Simulation summary

compound & symmetry & case & functional & remark & result \\
\hline
Ta$_2$TiCo$_9$ & P$\bar{3}$m1 & -1.2% axial strain in the [0001] direction & PBE & - & density of states within about 0.4 eV of the Fermi energy 1.189 states/eV per atom; strain-induced change in total energy 2.215 meV/atom; longitudinal stress in uniaxial tension (+) or compression (−) -5.009 GPa \\
NbW$_3$S$_8$ & Pmm2 & - & GFN1-xTB (tight binding) & - & density of states within about 0.4 eV of the Fermi energy 0.309 states/eV per atom \\
MgCo6Ge3Si3 & P-6m2 & +2.4% biaxial strain in the (0001) plane & PBE & - & density of states within about 0.4 eV of the Fermi energy 0.543 states/eV per atom; strain-induced change in total energy 14.96 meV/atom; mean in-plane stress σ$_∥$ (positive = tensile) 7.800 GPa \\
SnSi$_5$C$_4$Ge$_2$ & Cm & under biaxial strain of +2.25% in the (010) plane & LDA & - & density of states within about 0.4 eV of the Fermi energy 0.127 states/eV per atom \\
TiVGa$_5$ & Pmc2$_1$ & under biaxial strain of +1% in the (010) plane & PW91 & - & density of states within about 0.4 eV of the Fermi energy 0.505 states/eV per atom \\
ordered Ta$_{0.75}$Nb$_{0.25}$N & Pmm2 & - & PBEsol & - & density of states within about 0.4 eV of the Fermi energy 0.172 states/eV per atom; ΔE vs. Imm2 order 0.273 meV/atom \\
Ta3NbV2N6 & P321 & -0.8% biaxial strain in the (0001) plane & PBE & doubtful & density of states within about 0.4 eV of the Fermi energy 0.213 states/eV per atom \\
Hf$_8$C$_3$N$_3$ & Cm & Cm ordering, 50% unlike pairs & r2SCAN & - & density of states within about 0.4 eV of the Fermi energy 0.421 states/eV per atom; ΔE relative to the C2/m ordered structure (33% unlike pairs) -8.936 meV/atom \\
YCr$_5$Fe$_7$ & Imm2 & (001) biaxial strain, ε$_∥$ = +2%, ε$_⊥$ = 0 & PBEsol & - & density of states within about 0.4 eV of the Fermi energy 1.173 states/eV per atom; spin polarization ratio near the Fermi energy -4.48 %; maximum local spin moment 1.851 Bohr magnetons; mean in-plane stress σ$_∥$ (positive = tensile) 8.299 GPa \\
VW$_2$MoS$_8$ & P3m1 & pressurized to 1 GPa & SCAN & - & density of states within about 0.4 eV of the Fermi energy 0.102 states/eV per atom; spin polarization ratio near the Fermi energy -41.11 %; maximum local spin moment 0.952 Bohr magnetons \\
PtSSe & P$\bar{3}$m1 & P$\bar{3}$m1 ordering, 25% unlike pairs & PBE+D3(BJ) & - & density of states within about 0.4 eV of the Fermi energy 0.194 states/eV per atom \\
W$_5$Ge$_3$ & P6$_3$/mcm & under biaxial strain of -0.5% in the (10$\bar{1}$0) plane & PBEsol & - & density of states within about 0.4 eV of the Fermi energy 0.688 states/eV per atom; strain-induced change in total energy 0.925 meV/atom; mean in-plane stress σ$_∥$ (positive = tensile) -1.960 GPa \\
In$_6$GaN$_2$As$_5$ & R3m & - & PBE+D4 & - & density of states within about 0.4 eV of the Fermi energy 0.114 states/eV per atom \\
TiCo$_6$Sn$_3$Si$_3$ & P3m1 & - & PBE & - & density of states within about 0.4 eV of the Fermi energy 0.887 states/eV per atom; spin polarization ratio near the Fermi energy -0.76 %; maximum local spin moment 0.293 Bohr magnetons \\
Hf$_2$Co$_{21}$B$_6$ & Fm$\bar{3}$m & - & PBE & - & density of states within about 0.4 eV of the Fermi energy 1.083 states/eV per atom; spin polarization ratio near the Fermi energy -45.85 %; maximum local spin moment 1.661 Bohr magnetons \\
Ta$_4$CoNi$_3$Si$_4$ & Pm & - & PBEsol & doubtful: the average over energy may be far from the value at the Fermi level itself, and can even change the other way & density of states within about 0.4 eV of the Fermi energy 0.588 states/eV per atom \\